wurtzite AlN with Zn on 12.5% of the cation sites and Sn on 12.5% of the cation sites, stress-free, one quasi-random Al36Zn6Sn6N48 cell | r2SCAN+rVV10 | effective coordination number around N 3.9 | d_mean(N), bond length 1.921 Å